Calculated properties

Calculations on a Si vacancy near the SiO₂ interface with fully relaxed (001)-oriented Si₀.₅Ge₀.₅ (3.3 Å from interface 2 toward the Si₀.₅Ge₀.₅ interior, site neighbours 2 Ge + 2 Si, Fermi level at the valence-band edge of Si₀.₅Ge₀.₅, relative to elemental Si) with HISS (remark: one site in one model; a nearby site is lower; a lower state of another sort isn't counted; not checked against measurements) yield a defect formation energy E_f for q = -1 of 4.39 eV and a defect formation energy E_f for q = -2 of 5.54 eV.
Calculations on the reaction Ge-Se + H2 → Ge-H + H-Se of one molecule with one Ge-Se bond in amorphous GeSe (at one 2.48 Å bond picked for a low transition state, with the attacked Ge bonded to 2 Se and 2 Ge, and the leaving Se to 2 Ge at an angle of 86° to the bond) with r2SCAN+rVV10 (remark: this method missed its lab check on reaction energies; a learned potential made the glass; other bonds change too) yield a ΔG_rxn (25 °C, each gas at 1 bar) of 0.79 eV, a ΔG_rxn (400 °C, each gas at 1 bar) of 1.24 eV and a ΔG_rxn (900 °C, each gas at 1 bar) of 1.83 eV.
With r2SCAN+rVV10//rev-vdW-DF2, we obtain for the reaction SiHCl3* → SiHCl2* + Cl* on Si-terminated PtSi(011) (axes b < a < c) precovered with 6.3 Cl per nm² (1.58 nm² surface supercell) (remark: the same calculation in rev-vdW-DF2 missed its lab check on clean surfaces' barriers; the layer rearranges into a higher form than its reference, and a lower one may exist; the barrier may be too high, as the path starts above the reactants' lowest state; the surface itself rearranges) a reverse barrier referenced to the products adsorbed separately of 1.61 eV.
With LAK on r2SCAN geometries, we obtain for an O atom (bonded to 1 In and 3 Ga; 2.90 Å from the defect) at interstitial H (charge +1; as a hydroxyl; nearest metals Ga at 2.4 Å, In at 2.6 Å, Ga at 2.6 Å, In at 2.9 Å and In at 2.9 Å) in amorphous oxide with a metal composition of In:Ga:Zn = 3:1:1 (remark: such values missed their lab check; a learned potential made the glass) a ¹⁷O quadrupolar coupling constant C_Q of 2.80 MHz.
Calculations on C at a vacancy trap on the Si sublattice of Mo₃Si in Pm3̄n (relative to the defect-free crystal, C adjacent to 6 Mo, CH₄ as C source and H₂ as by-product, pure Si as reservoir for the removed Si) with DFT (r2SCAN) (remark: not checked against measurements) yield a dissolution energy neglecting zero-point vibrations of 6.04 eV and a dissolution energy including zero-point vibrational energy of 5.42 eV.
With DFT (PBEsol), we obtain for H at the Σ3 symmetric tilt boundary with (111) boundary plane and [11̄0] tilt axis in fcc Al (solute concentration at the boundary of 1 atom/0.83 nm²) (remark: only its sign in r2SCAN was checked against measurements) a Rice-Wang embrittlement energy per solute atom, signed negative for embrittlers and positive for cohesion enhancers, solute at its lowest-energy site on either fracture surface of -0.44 eV.
With r2SCAN+rVV10//rev-vdW-DF2, we obtain for the reaction Ir(hfac)(CO)2* → Ir(CO)2* + hfac* on Ir(111) precovered with 7.4 Si per nm² (1.61 nm² cell, hfac: hexafluoroacetylacetonate) (remark: the same calculation in rev-vdW-DF2 missed its lab check on clean surfaces' barriers; the surface itself rearranges; only an estimate, as no saddle converged) an ETS − EIS, with the adsorbed reactant as initial state of 1.37 eV.
Calculations on an O atom (bonded to Mo, and to La of the surface) of intact adsorbed MoO2Cl2 on La₂O₃(0001) (hexagonal, hydroxylated, 10.0 OH/nm²) (surface coverage 0.83 nm⁻²) with r2SCAN+rVV10 (remark: one of several forms of this termination; the surface is metastable, as it has a lower form; partly dissociated, with a bond stretched by over 18%; a bond of the surface opens) yield a d_O-Mo of 1.73 Å, an O(adsorbate)-La(surface) bond distance of 2.70 Å and a Δz above the uppermost heavy atom of the adsorbate-free surface of 0.5 Å.
With rev-vdW-DF2, we obtain for cyclo[CH₂CH₂CH₂CH₂CH₂CH]* → cyclo[CH₂CH₂CH₂CH₂CHCH]* + H* on the Si-terminated (110) surface of Mo₅Si₃ (remark: this method missed its lab check; the barrier may be too low, as DFT didn't follow the whole path) an ETS − EIS, with the adsorbed reactant as initial state of 1.09 eV.
Calculations on the complex formed by a Ta dopant on a Hf site and a Mg dopant on a Hf site (TaHf–MgHf) in ordered Hf₀.₅Zr₀.₅O₂ in Pc (polar orthorhombic phase, Hf and Zr in alternate (001) planes, charge -2, spin 1/2, about C1 symmetry, nucleus: Ta with 7 O at 2.01 to 2.31 Å, part of the defect and with the most spin) with DD-PBE0 on HSE06 geometries (remark: transition-metal guests' couplings missed their lab check; much of the isotropic part may be the PAW potential's error; the PAW potential made test molecules' isotropic parts too large; the orbital term is left out, and may be large; the isotropic part lacks core polarization) yield an A_iso(¹⁸¹Ta) of -530 MHz.
With binary-encounter-Bethe (BEB) theory on G0W0 levels//ωB97X-D3(BJ), we obtain for gaseous CF3CO (name: trifluoroacetyl radical) (remark: not checked against measurements) a total electron impact ionisation cross-section at 12 eV of 0.0771 Å², a total electron impact ionisation cross-section at 15 eV of 0.206 Å², a total electron impact ionisation cross-section at 20 eV of 1.02 Å², a total electron impact ionisation cross-section at 30 eV of 3.31 Å², a total electron impact ionisation cross-section at 50 eV of 6.00 Å² and a total electron impact ionisation cross-section at 70 eV of 7.16 Å².
With HSE06+D3(BJ), we obtain for Mo on Al's site near the interface of amorphous Al2O3 on monolayer MoS2 (2.3 Å into the amorphous Al2O3 from interface 1, at a site bonded to 4 O) (remark: one site in one model) a total spin magnetisation in charge state 0 of 3 μ_B, a d(Mo–O), shortest bond of the Mo atom, q = 0 of 1.994 Å, an intrinsic atomic orbital charge, Mo atom, q = 0 of 1.43 e and a peak single-atom spin from Hirshfeld population analysis, on Mo, in the 0 charge state of 2.43 μ_B.
With hybrid DFT (HSE06), we obtain for N_O near the a-Al₂O₃/a-InGaZn₄O₇ interface (6.4 Å from interface 1 in a-InGaZn₄O₇, coordinated by 1 Ga, 1 In and 2 Zn) (remark: one site in one model) a total spin magnetisation in charge state +4 of 1 μ_B, a d(N–O), shortest bond of the N atom, q = +4 of 1.320 Å, an intrinsic atomic orbital charge, N atom, q = +4 of -0.02 e and a peak single-atom spin from Hirshfeld population analysis, on N, in the +4 charge state of 0.57 μ_B.
Calculations on gaseous PHBr2 (name: dibromophosphine) with G0W0@ωB97X-D3(BJ)//ωB97X-D3(BJ) yield an ionisation energy of occupied level 7, counted from the highest, degenerate levels grouped of 19.9 eV.
With r2SCAN on r2SCAN+rVV10 geometries, we obtain for a Cl atom (in Cl4W; bonded to W) of the adsorbed product of the step WCl5 → WCl4* + Cl* on adsorbate-free Pd(111) (surface coverage 0.95 nm⁻²) (remark: the product may have lower forms) a Bader effective charge of chlorine in the ground state of -0.47 e, a Bader charge on Cl in the core-hole state, including the charge of the hole of 0.03 e and an adsorbate Bader electron gain in the core-hole state (overstates charge transfer) of 0.77.
With PBEsol on HSE06 geometries, we obtain for the complex formed by a Si dopant on an Al site and a Ge dopant on an Al site (SiAl–GeAl) in AlN (charge +1, spin 1/2, about Cs symmetry, nucleus: N with 3 Al at 1.87 to 1.91 Å and 1 Ge at 1.96 Å, 1.96 Å from the atom with the most spin) (remark: this charge is never the stable one) an isotropic hyperfine parameter A_iso of ¹⁴N of 57.5 MHz, an axial part b of the ¹⁴N hyperfine interaction (A∥ = a_iso + 2b) of 5.95 MHz, an e²Qq/h (¹⁴N) of 1.54 MHz and a site spin magnetisation (Voronoi-cell integration) of 0.133 electrons.
Calculations on an Os dopant on a Ga site (OsGa) in GaAs (charge 0, spin 1/2, about C3v symmetry, nucleus: As with 1 Os at 2.38 Å and 3 Ga at 2.46 to 2.49 Å, 2.38 Å from the atom with the most spin, mean of 3 alike) with DD-PBE0 on HSE06 geometries (remark: sensitive to the k-mesh; rough, as it's sensitive to the k-mesh; the isotropic part lacks core polarization) yield an isotropic hyperfine coupling to arsenic-75 of -9.42 MHz and an axial component T of the As-75 hyperfine tensor (A∥ = a_iso + 2T) of -3.06 MHz.
Calculations on brittle cleavage parallel to the (112̄0) crystallographic plane of Bi in R3̄m (structure type A7, atomic plane spacing at the cut: 2.27 Å) with DFT (r2SCAN) yield a rigid decohesion energy at an opening of 0.15 Å of 0.027 J/m^2, a rigid decohesion energy at an opening of 0.3 Å of 0.097 J/m^2, a rigid decohesion energy at an opening of 0.45 Å of 0.194 J/m^2, a rigid decohesion energy at an opening of 0.6 Å of 0.306 J/m^2, a rigid decohesion energy at an opening of 0.72 Å of 0.400 J/m^2 and a rigid decohesion energy at an opening of 0.8 Å of 0.464 J/m^2.
Calculations on the complex formed by a Ti dopant on a Si site and a P dopant on a Si site (TiSi–PSi) in β-Si₃N₄ (charge +1, atom: P with 4 N at 1.62 to 1.67 Å, part of the defect) with r2SCAN ΔSCF (remark: such values missed their lab check, which had only other elements) yield a P 2p binding energy minus that of phosphorus substituting for silicon in charge state +1 of -0.22 eV, a P 2p BE shift due to initial-state effects, relative to the P-on-Si defect at q = +1 of -0.20 eV and a final-state relaxation contribution to the P 2p BE shift (reference: P on the Si sublattice at charge +1) of -0.02 eV.
With optB88-vdW//rev-vdW-DF2, we obtain for the elementary step *Hf(NH₂)I₃ → *Hf(HI)(NH)I₂ on the Hf/N-terminated (100) surface of HfN (remark: the same calculation in rev-vdW-DF2 missed its lab check) an ETS − EIS, with the adsorbed reactant as initial state of 2.82 eV.
Calculations on the complex formed by substitutional S and substitutional Ga (SSi–GaSi) in Si (charge 0, spin 1/2, about C3v symmetry, nucleus: Si with 4 Si at 2.35 to 2.37 Å, 3.78 Å from the atom with the most spin, mean of 6 alike) with r2SCAN on HSE06 geometries (remark: probably depends on the cell's size) yield a site spin magnetisation (Voronoi-cell integration) of 0.013 electrons.
With PBE0-D3(BJ)/SMD//B3LYP-D4, we obtain for the aqueous reaction C2H12O4Si4 (SMILES C[Si]1(C)O[SiH2]O[SiH2]O[SiH2]O1) + H2O → Si(OH)(CH3)2(OSiH2OSiH2OSiH2OH) (1 molar in pure water, molecules treated as undissociated, explicit solvent omitted) (remark: checked against only a few measurements) a ΔG_rxn at 25 °C of 25.8 kJ mol⁻¹.
Calculations on the removal of one surface atom as CoBr3(g) on Si–Co–Si-terminated CoSi₂(111) dosed from the pristine state to 12.8 adsorbed Br per nm² (surface unit cell of 1.10 nm²) with RPBE//r2SCAN+rVV10 (remark: not checked against measurements; a rebuilt layer, which a real surface needn't reach; an upper bound) yield a removal energy at the easiest site found, with any ligands taken from the surface of 2.46 eV.
Calculations on CH3NHCH2CH2N(CH3)CH3 adsorbed on Al-terminated Ni2Al3(10-11) with RPBE//rev-vdW-DF2 (remark: the same calculation in rev-vdW-DF2 missed its lab check) yield an energy of adsorption (negative = exothermic) of -0.51 eV and a ΔEf (vs. CH₄(g), NH₃(g), H₂(g)) of 5.57 eV.
Calculations on a H interstitial (Hᵢ) in cubic Sc₂O₃ in Ia3̄ (overall spin moment 1 μB when the defect charge is 0, 0 μB when it is -1) with hybrid DFT (HSE06) (remark: one charge is never the lowest (negative U); such energies were too low in their lab check) yield a vertical photoluminescence energy for electron capture at charge 0 of 1.89 eV, an E_opt (vertical), electron photoionization to the conduction band from charge -1 of 4.97 eV, a vertical transition energy for radiative hole capture, initial charge state -1 of 0.74 eV and a vertical valence-band-to-defect transition energy, initial charge 0 of 3.81 eV.
With DFT (r2SCAN), we obtain for Ge on C's site next to interstitial C in C in Fd-3m (charge -2, Cs symmetry, local vibrational mode: the 5th highest of 5 found about its light atoms, mostly of atoms other than the defect's C) (remark: the defect has a further local mode, which wasn't calculated) a fractional contribution to the mode kinetic energy from one C neighbor 1.38 Å from the defect's C of 0.16, a fraction of the mode's kinetic energy on a nearby C atom (largest contribution among 5 such atoms) of 0.16, a fraction of the mode's kinetic energy on a nearby C atom (2nd largest contribution among 5 such atoms) of 0.14, a fractional contribution to the mode kinetic energy from one C neighbor 1.33 Å from the defect's C of 0.09, a fractional contribution to the mode kinetic energy from one C neighbor 1.37 Å from the defect's C of 0.07 and a squared amplitude of the normalized mass-weighted eigenvector on a nearby C atom (3rd largest value among 5 such atoms) of 0.05.
With optB88-vdW//rev-vdW-DF2, we obtain for the reaction Ru(CH2CHCHCH2)(PhEt)* → Ru(PhEt)* + CH2CHCHCH2* on Ru(0001) precovered with 0.6 PhEt per nm² (1.59 nm² cell, PhEt: ethylbenzene) (remark: the same calculation in rev-vdW-DF2 missed its lab check on clean surfaces' barriers; a bond is so stretched that an adsorbate may be little more than its pieces; the barrier may be far too high, as the path may not begin at the reactant's lowest pose; DFT didn't follow the whole path) an ETS − EIS, with the adsorbed reactant as initial state of 0.81 eV.
With LAK on r2SCAN geometries, we obtain for an O atom (bonded to 1 In and 3 Zn at 1.96 to 2.47 Å) in amorphous ternary oxide containing indium and zinc in a mole ratio of 1 to 3 (melt-quench model no. 5, without defects) (remark: such values missed their lab check; a learned potential made the glass) a ¹⁷O quadrupolar coupling constant C_Q of -2.25 MHz.
Calculations on the complex formed by a Sc dopant on a Ga site and an As dopant on a N site (ScGa–AsN) in GaN (charge +2, spin 1, about Cs symmetry, nucleus: N with 4 Ga at 1.91 to 1.97 Å, 3.24 Å from the atom with the most spin, mean of 2 alike) with r2SCAN on HSE06 geometries yield an e²Qq/h (¹⁴N) of -0.42 MHz and a site spin magnetisation (Voronoi-cell integration) of 0.095 electrons.
Calculations on a surface Ta atom (bonded to 5 N, and to Cl of the adsorbate; 0.5 Å below the adsorbate-free surface's top heavy atom; one of 3 alike) beside reacted PCl3 (split into P (on N and Ta) and 3 × Cl (on Ta)) on bare cubic TaN(100), distorted (coverage 0.65 per nm²) with r2SCAN on r2SCAN+rVV10 geometries (remark: the thin slab distorts; the surface is metastable, as it has a lower form; other products may be lower) yield a Bader effective charge of tantalum in the ground state of 2.04 e, a Bader charge on Ta in the core-hole state, including the charge of the hole of 1.53 e and a range (max − min) of Ta 4f7/2 shifts over like atoms in the initial-state approximation of 0.09 eV.
Calculations on near-interface N_O plus F in an a-Al₂O₃/a-InGaZnO₄ stack (6.5 angstroms inside the InGaZnO₄ (amorphous) from interface 1) with HISS (remark: one site in one model; a metastable level in HSE06; the glass itself may hold the carrier; includes a wider rearrangement of the stack; an unsure charge correction; its depth differs with its charge; the same calculation in HSE06 missed its lab check) yield a trap energy ET − EV for the +6/+5 transition, with respect to the a-InGaZnO₄ valence band of 2.65 eV.
Calculations on the aqueous cleavage of the Si-Si bond of SiH(OH)-SiH2 in the ring SiH(OH)(SiH2)5 (a cluster model of amorphous silicon) by water (3 additional explicit water molecules, pure water, direct pathway without an adduct) with PBE0-D3(BJ)/SMD//B3LYP-D4 (remark: this method missed its lab check) yield a Gibbs free energy of the reactant complex relative to the separated reactants at 25 °C of 5.5 kJ mol⁻¹, a Gibbs free energy of TS1 (Si–O formation, Si–Si cleavage and H transfer) relative to the separated reactants at 25 °C of 90.3 kJ mol⁻¹, a G_rel of the intermediate after bond scission and attachment of a new group to the center (25 °C, reference: separated reactants) of 75.1 kJ mol⁻¹, a ΔG‡ of TS2 (2 H transfers) measured from the separated reactants at 25 °C of 73.0 kJ mol⁻¹ and a ΔGPC relative to isolated reactants (T = 25 °C) of -56.4 kJ mol⁻¹.